DFT results

- Ca1 Hf1 La2 O6(010) surface in P2_1/c, 9.0-Å-thick slab: DFT-r2SCAN E_vac − E_VBM 5.54 eV
- Ge1 O4 Ti1(100) surface in I-4m2, 5.6-Å-thick slab: r2SCAN+SOC E_vac − E_VBM 7.01 eV
- Br4 I2 K2 Ti1(001) surface in C2/m, 6.2-Å-thick slab: DFT-r2SCAN E_vac − E_VBM 6.26 eV
- Mg5Se4Te in I-4m2, (100) surface, 4.3 Å film: rVV10 E_vac − E_VBM 5.73 eV
- pyrite-type NaO2(001) surface, 10.9-Å-thick slab: DFT-HSE06 E_vac − E_VBM 5.24 eV
- Bi2 O3(010) surface in Pbcn, 5.2-Å-thick slab: DFT-HSE06 E_vac − E_VBM 5.70 eV
- Pb2 S3 Se1 Sn2(10-10) surface in R-3m, 4.8-Å-thick slab: DFT-PBEsol E_vac − E_VBM 4.56 eV
- inverse perovskite Sr3GeO(100) surface in Pnma, 10.6-Å-thick slab: DFT-PBEsol E_vac − E_VBM 1.93 eV
- SrBeSbH in P3m1, (11-20) surface, 16.8 Å film: MS-PBEl E_vac − E_VBM 4.18 eV
- Na3Bi in P-3c1, (10-11) surface, 10.3 Å film: HSE12s+SOC E_vac − E_VBM 3.17 eV
- Ba1 F6 Re1(11-20) surface in R-3m, 7.5-Å-thick slab: HISS E_vac − E_VBM 7.98 eV
- Br1 F2 K3(100) surface in Immm, 6.4-Å-thick slab: WC E_vac − E_VBM 4.24 eV
- Mo2 S1 Se2 Te1 in C2/m, freestanding sheet, 2 ML: DFT-r2SCAN E_vac − E_VBM 5.83 eV
- Hf1 Se1 Te1(001) surface in F-43m, 10.9-Å-thick slab: HISS E_vac − E_VBM 5.79 eV
- Mo3 S6 Se4 W2 in Cm, freestanding sheet, 1-layer slab: rVV10 E_vac − E_VBM 5.70 eV
- Tl2HgBr4 in C2/m, (100) surface, 11.8 Å film: TASK E_vac − E_VBM 6.17 eV
- Au1 P1 Sr1(11-20) surface in P-6m2, 8.6-Å-thick slab: DFT-PBEsol E_vac − E_VBM 3.58 eV
- Ag2HgSiSe4 in I-42m, (100) surface, 14.6 Å film: WC E_vac − E_VBM 5.54 eV
- Ba2 H2 Se1(10-11) surface in P-3m1, 6.9-Å-thick slab: BLYP E_vac − E_VBM 3.07 eV
- Bi1 Sb3 Te6, (010)-oriented slab, ca. 8 Å thick, in the ordered crystal's own setting: HISS E_vac − E_VBM 5.33 eV
- lithium azide (LiN3) in C2/m, (010) surface, 6.6 Å film: r2SCAN+rVV10 E_vac − E_VBM 6.13 eV
- Eu1 Ge1 Li2 S4(100) surface in I-42m, 9.7-Å-thick slab: DFT-PBEsol E_vac − E_VBM 4.44 eV
- ScAgSnS3 in Cmcm, (010) surface, 20.5 Å film: DFT-HSE06 E_vac − E_VBM 5.39 eV
- GeSbSe in C2/m, sheet, 2 layers: r2SCAN+D3(BJ) E_vac − E_VBM 4.74 eV